DFT results

r²SCAN gives an ordered alloy formed by replacing 1 out of every 16 Ru atoms with Ca in Ru (ruthenium metal) (P6_3/mmc) (P-6m2 Ru15Ca simulation cell, zero net charge) a mean lattice constant a (of the host's cell) of 2.730 Å and a mean lattice constant c (of the host's cell) of 4.335 Å.
r²SCAN predicts that an ordered alloy with N on 1 of 16 Si sites in Si (Fd-3m) (neutral Si15N cell of symmetry R3m) has a mean lattice constant a (of the host's cell) of 5.347 Å, a mean cell angle α (of the host's cell) of 88.57 degrees, a mean cell angle β (of the host's cell) of 88.57 degrees and a mean cell angle γ (of the host's cell) of 88.57 degrees.